DFT results

compound & symmetry & system & method & remark & result \\
\hline
Ti5V3C2N2 & Cm & (010) surface, 6.8 Å film & DFT (PBEsol) & - & net spin moment 0.14 Bohr magnetons per atom \\
Mo3NbTi4C4 & R3m, #160 & neutral carbon vacancy (VC) (next to 2 Mo, 1 Nb and 3 Ti), calculated in a cell of 24 atoms & DFT (PBEsol) & - & density of states within about 0.4 eV of the Fermi energy 0.789 states/eV per atom \\
AlInSrGe2 & P3m1, #156 & (11-20) surface, t_film = 6.5 Å & HSE06 hybrid DFT & - & computed minimum direct band gap 0.212 eV \\
Pb2Pt & I4/mcm, #140 & (100) surface, t_film = 10.5 Å & DFT (PBEsol) & - & E_vac − E_F 3.82 eV \\
AlCoIrV & F-43m, #216 & - & DFT (PBEsol) & - & min. optical phonon freq. at Γ (imag. as negative) 183.2 1/cm \\
In3N2P & P1 & neutral P interstitial, 24-atom cell, from the pure elements & r2SCAN meta-GGA & - & defect formation enthalpy ΔH_f 2.42 eV \\
Pd3Ca2 & Cmce, #64 & (110) surface, t_film = 4.7 Å & MS-PBEl & - & density of states within about 0.2 eV of the Fermi energy 0.289 states/eV per atom \\
Sr2CuO2F2 & Fmmm & - & DFT-LDA & - & computed band gap 0.00 eV \\
WHfSi2C4 & Cm, #8 & - & PET-MAD-S 1.6 (machine-learned potential) & - & atomic volume 12.3 Å^3/atom \\
PtCaAs & P-6m2, #187 & neutral calcium vacancy (VCa) (site 2 of 2), calculated in a cell of 36 atoms & DFT (PBEsol) & doubtful & density of states within about 0.4 eV of the Fermi energy 0.482 states/eV per atom \\
Fe2SrOSe2 & Pmmn, #59 & sodium on the strontium site (NaSr), 1 in every 4 substituted & HSE06 hybrid DFT & not the ground state & computed maximum bandgap in the neighbourhood of the Fermi energy 0.211 eV; computed energy of the lowest unoccupied state relative to the highest occupied state 0.000 eV; net μ_spin per cell 33 Bohr magnetons; maximum site-projected spin moment 3.632 Bohr magnetons \\
ZrSn2S3Se3 & P3m1 & P substituting for S (site 3 of 3), 1 in 12 & rVV10 & doubtful: the cell isn't fully relaxed & substitution energy E_sub 1.82 eV \\
GdPd2Ga3 & P6/mmm & - & DFT (PBEsol) & - & atomic volume 17.1 Å^3/atom \\
CuSbTe & P213, #198 & phosphorus on the tellurium site (PTe), 1 in every 8 substituted & HSE06 hybrid DFT & - & density of states within about 0.4 eV of the Fermi energy 0.387 states/eV per atom \\
Cu2HgSnS2Se2 & P1 & - & GAM & - & atomic volume 25.2 Å^3/atom \\
Ru2USi2 & I4/mmm, #139 & (100) surface, t_film = 6.2 Å & r2SCAN meta-GGA & not the ground state & net spin moment 0.54 Bohr magnetons per atom \\